crystal  symmetry  theory  result
B₂CuO₆Sr₂  C2/m, #12  DFT-r2SCAN  Sr-projected mean phonon frequency 137 cm-1; Cu-projected mean phonon frequency 218 cm-1; B-projected mean phonon frequency 892 cm-1; O-projected mean phonon frequency 470 cm-1
AuLaSb  P6₃/mmc, #194  r2SCAN+rVV10  mean vibrational frequency 99 cm-1; θD (from mean phonon frequency) 190 K; max. phononic bandgap width 0 cm-1; ZPVE 18.4 meV/atom; mass-specific isochoric heat capacity at 298 K 0.160 J g⁻¹ K⁻¹
vanadium(IV) oxide  P1̄, #2  r2SCAN+U  V-projected mean phonon frequency 309 cm-1; O-projected mean phonon frequency 447 cm-1
CuMnTe₃Y  Cmcm, #63  r2SCAN+rVV10  mean vibrational frequency 115 cm-1; θD (from mean phonon frequency) 221 K; max. phononic bandgap width 0 cm-1; ZPVE 21.4 meV/atom; mass-specific isochoric heat capacity at 298 K 0.246 J g⁻¹ K⁻¹
Mg₃Mn₂O₈  Cmce, #64  r2SCAN+U  Mg-projected mean phonon frequency 313 cm-1; Mn-projected mean phonon frequency 365 cm-1; O-projected mean phonon frequency 451 cm-1
thorium nitride chloride  P4/nmm, #129  DFT-r2SCAN  Th-projected mean phonon frequency 124 cm-1; N-projected mean phonon frequency 480 cm-1; Cl-projected mean phonon frequency 153 cm-1
Ca₃P₄  Fdd2, #43  DFT-r2SCAN  Ca-projected mean phonon frequency 175 cm-1; P-projected mean phonon frequency 243 cm-1
NdRbTe₄  P4/nbm, #125  r2SCAN+rVV10  Rb-projected mean phonon frequency 71 cm-1; Nd-projected mean phonon frequency 104 cm-1; Te-projected mean phonon frequency 94 cm-1
strontium zincate  P3₁21, #152  DFT-r2SCAN  Sr-projected mean phonon frequency 131 cm-1; Zn-projected mean phonon frequency 194 cm-1; O-projected mean phonon frequency 371 cm-1
LaOPZn  R3̄m, #166  DFT-r2SCAN  La-projected mean phonon frequency 134 cm-1; Zn-projected mean phonon frequency 136 cm-1; P-projected mean phonon frequency 267 cm-1; O-projected mean phonon frequency 342 cm-1
FeMg₁₄O₁₆Zn  Pmmm, #47  r2SCAN+U  Mg-projected mean phonon frequency 345 cm-1; Zn-projected mean phonon frequency 190 cm-1; Fe-projected mean phonon frequency 228 cm-1; O-projected mean phonon frequency 438 cm-1
magnesium telluride  R3̄m, #166  r2SCAN+rVV10  Mg-projected mean phonon frequency 225 cm-1; Te-projected mean phonon frequency 92 cm-1
Mo₃O₈ScZn  Cc, #9  r2SCAN+U  Zn-projected mean phonon frequency 180 cm-1; Sc-projected mean phonon frequency 264 cm-1; Mo-projected mean phonon frequency 226 cm-1; O-projected mean phonon frequency 447 cm-1
KLiS  P4/nmm, #129  DFT-r2SCAN  K-projected mean phonon frequency 121 cm-1; Li-projected mean phonon frequency 328 cm-1; S-projected mean phonon frequency 184 cm-1
FeS₆Ti₃  P3̄1c, #163  DFT-r2SCAN  Fe-projected mean phonon frequency 114 cm-1; Ti-projected mean phonon frequency 197 cm-1; S-projected mean phonon frequency 255 cm-1
chromium difluoride dioxide  P2₁/c, #14  r2SCAN+rVV10  Cr-projected mean phonon frequency 405 cm-1; O-projected mean phonon frequency 458 cm-1; F-projected mean phonon frequency 337 cm-1